Simulation summary

transition-state theory on ωB97M-V//r²SCAN+rVV10 run on a-Al2O3 slab with 7.2 surface OH per nm², reaction [C6H4N3]* + Mo(CO)6 → [C6H4N3]Mo(CO)5* + CO at a full inhibitor layer of benzotriazole (bound by benzotriazole + OH* → C6H4N3* + H2O; 3.6 per nm²), less one molecule per cell,, lateral cell area 1.11 nm², under 10 Pa of gas (remark: not checked against measurements; an unconfirmed saddle; one patch of a glass that a learned potential made; the slab has a lower form; with estimated vibrations) finished: log10 of the net turnover frequency in s⁻¹ at 150 °C, neglecting competing reactions = -8.0, log10 of the net turnover frequency in s⁻¹ at 250 °C, neglecting competing reactions = -6.5, log10 of the net turnover frequency in s⁻¹ at 350 °C, neglecting competing reactions = -5.5
r²SCAN+rVV10 run on InMe3 adsorbed on Mo(110), with half a layer of O in threefold hollows (2×1), non-dissociative adsorption, θ = 0.89 nm⁻² (remark: at best metastable, as a reacted form is lower in r2SCAN+rVV10) finished: min. d(In–O), adsorbate In to surface O = 2.40 angstrom, largest change in In–C bond distance upon adsorption = 0.051 angstrom, largest change in C–H bond distance upon adsorption = 0.024 angstrom
B2GP-PLYP-D3(BJ)//ωB97X-D3(BJ) run on gas-phase dissociation SiEt(OMe)2 → Si(OMe)2 + C2H5 (remark: not checked against measurements) finished: BDE at 0 K = 1.50 eV
GGA-PBEsol run on W_4 cluster on α-cristobalite SiO2(101) functionalized with F at 4.9 per nm², most stable cluster geometry obtained, surface reaction not included (remark: the same calculation in r2SCAN+rVV10 missed its lab check; a much lower form may have been missed; rests on an intact structure that is metastable against reacting with the surface; a cluster reacted with the surface in this method) finished: −E_form per atom of the adsorbed cluster, relative to isolated adatoms (positive = stable) = 4.59 eV, binding energy of one atom to the rest of the adsorbed cluster, relative to an isolated adatom (positive if bound) = 6.23 eV, ΔE per atom relative to bulk metal = 4.47 eV, binding energy per atom relative to free atoms (positive = bound) = 4.67 eV, fragmentation energy, N → 2 + 2 atoms, both fragments adsorbed = 5.64 eV
optB88-vdW//r²SCAN+rVV10 run on Ru (0001), bare, reaction [C2H5S]* + HfCl4 → Cl* + [C2H5S]HfCl3 at a full inhibitor layer of diethyl disulfide (bound by Et2S2 → 2 C2H5S*; 2.5 per nm²), 1.57 nm² periodic slab model (remark: not checked against measurements) finished: ΔEr for non-interacting reactants going to non-interacting products = 1.13 eV
GGA-PBEsol run on Σ73 (981)[-111] symmetric tilt grain boundary in fcc Ir (remark: the same calculation in r2SCAN missed its lab check; a lower structure may exist) finished: EGB = 1.667 J m-2
r2SCAN meta-GGA run on an extra In atom in fluorosilicate glass (SiOF) with 7% F, charge +2, Fermi level at mid-gap, mean over cells' lowest sites (remark: not checked against measurements; the glass is a bond-switching model) finished: solution energy relative to bulk In = 3.78 eV, solution energy relative to a free indium atom = 1.38 eV
r2SCAN meta-GGA run on InGaZnO4 [P2/m], defect pair of an aluminum-for-gallium substitution and an aluminum-for-gallium substitution, ordered rows of gallium and zinc, defect charge 0 finished: mean QTAIM charge q(Ga) of 2 atoms 3.5 Å from the centre of the defect = 1.92 e, Bader atomic charge at a single O site (distance to defect centre: 3.5 Å) = -1.30 e, mean QTAIM charge q(Zn) of 2 atoms 4.3 Å from the centre of the defect = 1.33 e